DFT results

We ran MACE-MPA-0 (machine-learned potential) on a Cd3Se2S(010) slab (Cmc21) (d_slab = 7.4 Å) and found that its γ_surf is 0.24 J/m2. When a Ti4CN3(110) slab (P4/mmm) (d_slab = 4.2 Å) is calculated with PET-OMat-S (machine-learned potential), the γ_surf is 1.35 J/m2. When the (100) surface of Ta2AsP (Imm2) (10.1 Å film) is calculated with DFT (r2SCAN) (remark: doubtful: it includes the strain energy of another functional's geometry), the γ_surf is 2.53 J/m2. We ran PET-MAD-S 1.6 (machine-learned potential) on a (110) slab of PtNiSi2 (platinum nickel silicide) (P4mm) (d_slab = 6.9 Å) and found that its γ_surf is 0.82 J/m2. When a Cs3BrI2(100) slab (Cmmm) (d_slab = 6.3 Å) is calculated with MACE-MPA-0+D3(BJ) (machine-learned potential), the γ_surf is 0.23 J/m2. We ran DFT-PBE on the (11-20) surface of TlAlPAs (P3m1) (8.2 Å film) (remark: doubtful: it includes the strain energy of another functional's geometry) and found that its γ_surf is 0.42 J/m2. We ran DFT-PBEsol on the (101) surface of TiSb2 (I4/mcm) (8.7 Å film) and found that its γ_surf is 1.08 J/m2. When the (010) surface of HfTiO4 (P21/m) (3.8 Å film) is calculated with DFT (r2SCAN) (remark: doubtful: it includes the strain energy of another functional's geometry), the γ_surf is 0.56 J/m2.